Simulation summary

formula	space group	case	method	remark	result
NbV5W4 intermetallic	P4/mmm	(110)-oriented surface, 4.3 Å thick layer	GGA-PBEsol	-	surface energy 3.08 J/m2
hafnium telluride Hf5Te4	I4/m	Re incorporated on the Hf sublattice (12-fold site), 1 out of 15	AM05	-	density of states within about 0.4 eV of the Fermi level 0.586 states/eV per atom
PdTeI2	P21/m	-	r2SCAN+D3(BJ)	-	volume 30.8 Å³/atom
UAsS	P4/nmm	(100)-oriented surface, 9.5 Å thick layer	GGA-PBEsol	-	density of states within about 0.2 eV of the Fermi level 1.807 states/eV per atom; spin polarisation near the Fermi level 82.58 %; largest spin moment on one atom 1.971 μB
In8N7As	Pm	neutral In monovacancy (site 8 of 8), 32-atom supercell, elemental reference states	HSE	doubtful: it includes the strain energy of another functional's geometry	formation energy 1.35 eV
nickel oxide Ni5O8	C2/m	(100)-oriented surface, 9.0 Å thick layer	HSE	not the ground state	magnetic moment 0.31 μB/atom
hafnium zirconium niobium nitride Hf2ZrNbN4	I-4m2	(100)-oriented surface, 11.2 Å thick layer	PET-OMAD-S (machine-learned potential)	-	surface energy 1.30 J/m2
Sr3CuPtO6	C2/c	Cr substituting for Pt, 1 in 4	r2SCAN+rVV10	not the ground state	calculated widest gap near the Fermi level 0.668 eV; calculated gap between filled and empty levels 0.641 eV